Computed values

Within r²SCAN+D3(BJ), carbon diselenide (P4_2/mnm) (at 3 GPa, initial structure P41212) is found to have an enthalpy with the P42/mnm phase taken as zero of -0.67 meV/atom.